- HfTaNb2C4 (space group P4mm), Hf_Ta[0], 32-atom cell, from the pure elements: r2SCAN defect formation energy -0.9 eV